When Ag₂GeTe₂S (Cmc2₁) is calculated with LDA (remark: doubtful: it includes the strain energy of another functional's geometry), the energy of mixing from Ag2GeS3 and Ag2GeTe3 in the Cmc21 structure is 26.97 meV/atom.